Calculated properties

When tetragonal HfTa2Ge2 (P4/mbm, tetragonal) is calculated with DFT-PBEsol, the Debye temperature (elastic) is 364.8 K. We ran DFT-PBEsol on orthorhombic TiRu4Ge3 (Pmmm, orthorhombic) and found that its Debye temperature (elastic) is 423.0 K. When monoclinic Sr2Ir2Sn (C2/c, monoclinic) is calculated with DFT-PBEsol, the Debye temperature (elastic) is 226.0 K. When tetragonal Yb4H4BrCl3 (I4mm, tetragonal) is calculated with DFT-HSE06, the Debye temperature (elastic) is 180.6 K. We ran LC-ωPBE on Pb2Zr3O8 (C2/m) and found that its Debye temperature (elastic) is 285.3 K. When orthorhombic SrPdZn (Pnma, orthorhombic) is calculated with DFT-PBEsol, the Debye temperature (elastic) is 231.6 K. We ran MACE-MPA-0 (machine-learned potential) on orthorhombic In2Ga2PSb3 (Amm2, orthorhombic) and found that its Debye temperature (elastic) is 217.8 K. When MoCu4Ni3 (Pmm2) is calculated with PET-OMat-S (machine-learned potential), the Debye temperature (elastic) is 371.3 K. When CaTi2N3 (Immm) is calculated with DFT-PBEsol, the Debye temperature (elastic) is 721.1 K. We ran DFT-PBEsol on monoclinic Ca3Pd2Sn3 (C2/m, monoclinic) and found that its Debye temperature (elastic) is 244.1 K. We ran DFT-HSE06 on CsK5H4F2 (C2/m) and found that its Debye temperature (elastic) is 266.1 K. When YZrZn2 (P4/mmm) is calculated with DFT-PBEsol, the Debye temperature (elastic) is 294.1 K. We ran DFT-PBEsol on monoclinic Mg3PdZn (C2/m, monoclinic) and found that its Debye temperature (elastic) is 294.6 K. We ran PET-OMAD-S (machine-learned potential) on tetragonal CsRbSr2Sb2 (P4mm, tetragonal) and found that its Debye temperature (elastic) is 120.3 K. We ran PET-OMat-S (machine-learned potential) on monoclinic Sr3Al2As4 (C2/m, monoclinic) and found that its Debye temperature (elastic) is 223.7 K. When Sc3Ag2RhGe3 (Amm2) is calculated with SevenNet-l3i5 (machine-learned potential), the Debye temperature (elastic) is 298.1 K. When monoclinic Zr2PtGeSi (C2/m, monoclinic) is calculated with PET-OMat-S (machine-learned potential), the Debye temperature (elastic) is 347.3 K. When orthorhombic LaAuGaAl2 (Imm2, orthorhombic) is calculated with DFT-PBEsol, the Debye temperature (elastic) is 304.5 K. When Ga2Al2PAs3 (Pmm2) is calculated with GAM, the Debye temperature (elastic) is 383.2 K. We ran DFT-PBEsol on orthorhombic CrRh2 (Cmcm, orthorhombic) and found that its Debye temperature (elastic) is 526.8 K. We ran PET-OMat-S (machine-learned potential) on V6Ni3Pt (Amm2) and found that its Debye temperature (elastic) is 313.5 K. When monoclinic RbMn5S8 (C2/m, monoclinic) is calculated with SevenNet-l3i5 (machine-learned potential), the Debye temperature (elastic) is 277.0 K. When hexagonal SrAuAg (P-6m2, hexagonal) is calculated with DFT (LDA), the Debye temperature (elastic) is 185.8 K. We ran DFT-r2SCAN on monoclinic Pd4Cu3In2 (C2/m, monoclinic) and found that its Debye temperature (elastic) is 239.1 K. When orthorhombic Ca2Nb4Ir3Pt (Amm2, orthorhombic) is calculated with PET-OMAD-S (machine-learned potential), the Debye temperature (elastic) is 269.7 K. We ran PET-MAD-S 1.6 (machine-learned potential) on Hf3TaSiC (Aem2) and found that its Debye temperature (elastic) is 369.7 K. We ran rigid-ion Morse (force field) on monoclinic MgZnGeO4 (Cm, monoclinic) and found that its Debye temperature (elastic) is 355.9 K. We ran DFT-HSE06 on monoclinic Au3Al3SeS5 (Cm, monoclinic) and found that its Debye temperature (elastic) is 274.3 K. When monoclinic MgAl2Se2Te2 (C2, monoclinic) is calculated with DFT-PBEsol, the Debye temperature (elastic) is 220.6 K. We ran DFT-PBEsol on orthorhombic YHfNi2Al4 (Amm2, orthorhombic) and found that its Debye temperature (elastic) is 451.9 K. We ran DFT-r2SCAN on monoclinic ZnCdGe2P2As2 (C2, monoclinic) and found that its Debye temperature (elastic) is 339.3 K. When Co8Pt3 (C2/m) is calculated with EAM (force field), the Debye temperature (elastic) is 296.3 K.